First-principles data

The reaction Si-H + NH3 → Si-NH2 + H2 of one molecule with one Si-H bond in hydrogenated amorphous silicon nitride (a-SiN:H, 20 at.% H, Si44N62H26 supercell) (single 1.48 Å bond chosen as typical, d(Si–H) = 1.48 Å and d(Si–N) = 1.73, 1.74, 1.81 Å at the attacked Si, leaving H coordinated to 1 Si) was studied in r2SCAN+rVV10 (remark: the glass is a bond-switching model; includes a lasting rearrangement of the glass), where its ZPE correction to the energy of the reactant complex (relative to the isolated molecule and pristine glass) equals 0.11 eV, its zero-point energy correction to the transition-state energy relative to the free gas and the empty glass equals -0.01 eV and its zero-point contribution to the reaction energy (referenced to the isolated molecule and the empty glass, by-product in the gas phase) equals -0.17 eV. an isolated system of one neutral niobium atom and one neutral tungsten atom (pair energy minus the sum of the isolated-atom energies, lowest state found) was studied in scalar-relativistic PBE0 (remark: not checked against measurements; lacks spin-orbit coupling, which matters here), where its pair potential V(r) at r = 1.8 Å equals -1.674 eV and its pair potential V(r) at r = 2 Å equals -3.339 eV. Within HISS, S on O's site near the interface of amorphous Al2O3 on monolayer MoS2 (1.0 Å into the amorphous Al2O3 from interface 1, at a site bonded to 3 Al, Fermi level at the VBM of monolayer MoS2, against orthorhombic S8 and O2 molecules) (remark: one site in one model; not checked against measurements) is found to have an E_form(q = 0) of 3.14 eV. CO on clean Co(0001) (coverage 1.19 × 10¹⁴ cm⁻², molecular state) was studied in vdW-DF2 (remark: the same calculation in r2SCAN+rVV10 missed its lab check), where its adsorption energy (negative if bound) equals -1.03 eV. Within r2SCAN on r2SCAN+rVV10 geometries, a C atom (bonded to 2 H and 2 C) of intact adsorbed (2,4-dimethylpentadienyl)(ethylcyclopentadienyl)ruthenium on bare Mo(110) (coverage 0.89 per nm²) (remark: partly dissociated, with a bond stretched by over 18%) is found to have a ground-state q_Bader(C) of 0.09 e. MoO2Cl2 adsorbed on a-TiO2 (4.1 OH/nm²) (cell footprint 1.46 nm², gas pressure set to 10 Pa) was studied in transition-state theory on ωB97M-V//r2SCAN+rVV10 (remark: not checked against measurements; one patch of a glass that a learned potential made), where its common logarithm of the fraction of sites occupied by the intact molecule at equilibrium at 250 °C, disregarding reactions equals -2.8. an isolated system of one neutral bromine atom and one neutral cesium atom (lowest-energy electronic solution found, classical scattering integral over the repulsive part of the pair potential, Cs impact on Br at rest, energy as E_lab) was studied in scalar-relativistic r2SCAN (remark: not checked against measurements), where its S_n(E = 266 eV) equals 715 eV Å², its S_n(E = 799 eV) equals 1290 eV Å², its S_n(E = 2663 eV) equals 2290 eV Å² and its S_n(E = 7990 eV) equals 3590 eV Å². Within HSE06 at r2SCAN's lattice, a vacancy of Si next to interstitial H in zinc-blende SiGe [F-43m] (an ordered alloy, charge -1, C3v symmetry) (remark: the ground state's spin is unsure; another spin is lower in r2SCAN) is found to have a H–Ge bond length at the defect (64-site supercell, single k-point) of 1.539 Å. Within HSE06//r2SCAN+rVV10, the reaction H(surface) + 1/2 I2(g) → I(surface) + 1/2 H2(g) on germanium (111), monolayer hydrogen-terminated (one H per top Ge atom), after 4.8 H per nm² are replaced by iodine (1.25 nm² slab cell) (remark: r2SCAN+rVV10 missed its lab check on metals) is found to have an average ΔE of reaction over the coverage range from zero to the present coverage of -0.73 eV. The V_N–V_B complex in cubic BN (charge -2, atom: B with 4 N at 1.47 to 1.62 Å, 2.5 Å from the defect) was studied in r2SCAN ΔSCF (remark: such values missed their lab check, which had only other elements), where its B 1s core-level shift (CLS) referenced to the ideal bulk crystal equals -1.79 eV, its B 1s initial-state CLS vs. defect-free bulk equals -1.81 eV and its final-state relaxation contribution to the B 1s BE shift from the perfect-lattice value equals 0.02 eV. the reaction NH2NH* → NH2* + NH* on Ru(10-11) was studied in RPBE//rev-vdW-DF2 (remark: not checked against measurements), where its reaction energy at infinite separation of the adsorbed species equals -1.75 eV. Within HSE06 on r2SCAN geometries, a hydroxyl's O at an O vacancy holding two H (charge +2) in non-crystalline In–Ga–Zn oxide with [In]:[Ga]:[Zn] = 3:1:2 (remark: such values missed their lab check; a learned potential made the glass; some sites include a lasting rearrangement of the glass) is found to have a site-averaged magnitude of C_Q for ¹⁷O (5 sites) of 5.01 MHz, a smallest absolute ¹⁷O NQCC (C_Q) of 5 oxygen sites of 3.06 MHz, a highest absolute value of C_Q(¹⁷O) across 5 sites of 6.57 MHz and a ¹⁷O C_Q magnitude std. dev. (1σ, 5 sites) of 1.38 MHz. the aqueous cleavage of the Si-O bond of Si(OH)3-OH by H2O2 (keeping its O-O bond) (3 added explicit waters, c(etchant) = 1 mol/L, along the associative path) was studied in r2SCAN-D4/SMD//B3LYP-D4 (remark: this method missed its lab check; in ωB97M-V/SMD it lies below a neighboring minimum, so is no barrier from that side), where its ΔG_TS1 referenced to the separate reactants (Si–O bond making and H transfer, T = 25 °C) equals 58.0 kJ mol⁻¹ and its relative Gibbs energy of TS2 (hydrogen transfer, 25 °C, separated reactants as zero) equals 55.2 kJ mol⁻¹. Within ωB97M-V//ωB97X-D3(BJ), gaseous SiEt(OMe) (name: ethyl(methoxo)silicon) is found to have a weight of Si-centered 3p orbitals in the vertical-ionization hole orbital of 40 %, a weight of Si-centered 3s orbitals in the vertical-ionization hole orbital of 23 %, a weight of C-centered 2p orbitals in the vertical-ionization hole orbital of 19 %, a weight of O-centered 2p orbitals in the vertical-ionization hole orbital of 8 % and an RMS radius of the orbital vacated by vertical ionization of 1.8 Å. the reaction Al(CH3)Cl* → Al(CH3)* + Cl* on Al-terminated θ-CuAl2(001) was studied in harmonic transition-state theory on rev-vdW-DF2 (remark: this method missed its lab check on barriers), where its log10 of the rate constant of the forward reaction in s⁻¹ at 200 °C equals 8.7, its log10 of the rate constant of the forward reaction in s⁻¹ at 300 °C equals 9.4, its log10 of the rate constant of the forward reaction in s⁻¹ at 400 °C equals 10.0 and its base-10 logarithm of the per-site reverse rate constant in s⁻¹ at 300 °C and unit coverages equals 10.6. A C atom (in C3H10HfNO2; bonded to 3 H and N) of the adsorbed product of the step O-Hf(NEtMe)2(OH)* + H2O → O-Hf(NEtMe)(OH)2* + HNEtMe (earlier: Hf(NEtMe)4 binds at O-H and loses NEtMe as HNEtMe, then H2O replaces the grafted group's NEtMe with OH, releasing HNEtMe) on α-cristobalite SiO2(101) surface with 4.9 single silanol groups per nm² (surface coverage 0.61 nm⁻²) was studied in r2SCAN ΔSCF on r2SCAN+rVV10 geometries (remark: its lab check passed, but had no case like this; the product may have lower forms), where its BE(C 1s) relative to E_vac of the surface prior to adsorption (single-line experimental calibration) equals 291.25 eV.